First-principles data

When Y2CoAl3 (space group Cm) is calculated with N12, the formation energy is -0.49 eV/atom.